First-principles data

Within r²SCAN with the gap of G₀W₀@r²SCAN, with independent particles, Bi3SbO7 in P-1 (gap: G0W0) is found to have a highest principal long-wave refractive index of 2.25 and an energy of the single oscillator that stands for its dispersion of 7.7 eV.